First-principles data

| Formula | Symmetry | Case | lab value | Theory | Remark | Result |
|---|---|---|---|---|---|---|
| RuRhAl2 | P2/m | P4/mmm order | - | DFT (PBEsol) | doubtful: it includes the strain energy of another functional's geometry | relative energy E_rel (reference: Pm ordering) 3.279 meV per atom |
| C1 Hf1 N4 Nb3 Zr1 | Imm2 | -3% isotropic strain within the (001) plane | - | PET-OMAD-S (machine-learned potential) | - | atomic volume 11 Å3/atom |
| ordered Cd0.5Zn0.5WO4 | P2 | -0.8% isotropic strain within the (100) plane | - | DFT (PBE) | - | atomic volume 12 Å3/atom |
| ordered Mg0.25Zn0.75O | P3m1 | +1% equibiaxial strain in (0001), other strain components zero | - | PBEsol+D3 | - | strain energy per atom 2.379 meV per atom; average in-plane stress (σ_xx + σ_yy)/2 (tensile > 0) 3.062 GPa |
| Ba1 O6 Pb1 Zr2 | Fm-3m | - | - | DFT (r2SCAN) | - | atomic volume 15 Å3/atom |
| Hf1 N1 | P63/mmc | uniaxially strained by +1.2% along [0001] | - | DFT (r2SCAN) | doubtful | avg. Fermi velocity v_F 5.133 10⁵ m/s |
| Mg2TiSiO6 | R3 | - | - | mBJ | - | calculated smallest valence-to-conduction band gap at the same k-point 4.693 eV |
| Cr1 Mn1 Si2 | Pmn21 | at the lattice parameters of TiMnSi2 | - | DFT (PBEsol) | - | total magnetic moment per atom 0.7 μB per atom |
| Ir3 Ni1 Si4 | R3 | - | - | revTPSS | - | electronic DOS in a window of about ±0.2 eV centered on the Fermi energy 0.284 states/eV per atom |
| O6 Pb2 Sn1 Ti1 | Fm-3m | under 6 GPa | - | DFT (PBEsol) | - | cell length a 7.908 Å; calculated density 9.093 g/cc; mean nearest-neighbour (NN) spacing 2.112 Å; min. Sn–1NN distance 2.025 Å; maximum distance from Sn to its first-shell neighbors 2.025 Å; volume change -3.112 % |
| O3 W1 | P-421m | +2.4% isotropic strain within the (001) plane | unstrained O3 W1 (P21/c): band gap = 2.7 eV (indirect) | BLYP | - | calculated electronic band gap 1.5 eV |
| ordered RbCl0.5Br0.5 | P4/mmm | -1.5% isotropic strain within the (001) plane | - | DFT (PBEsol) | - | strain energy per atom 2.185 meV per atom; average in-plane stress (σ_xx + σ_yy)/2 (tensile > 0) -0.734 GPa |
| Hf1 O6 Sn1 Sr1 Ti1 | Pmm2 | - | - | DFT (PBEsol) | - | harmonic average of the effective mass of holes over crystal directions 0.537 m0 |
| ordered PbSnTe0.5S0.5Se | P4/mmm | - | - | r²SCAN+rVV10 | - | ΔH_f -0.5 eV atom⁻¹ |
| ordered PtSe0.5Te1.5 | P-1 | - | - | DFT (PBEsol) | - | calculated density 10.16 g/cc; mean nearest-neighbour (NN) spacing 2.620 Å; cell length a 6.442 Å; cell length b 6.472 Å; cell length c 7.945 Å |
| HfZr3O8 | Pmm2 | - | - | DFT (PBEsol) | - | cell length a 3.579 Å; cell length b 7.155 Å; cell length c 5.165 Å; calculated density 7.285 g/cc; mean nearest-neighbour (NN) spacing 2.070 Å; min. Hf–1NN distance 2.062 Å |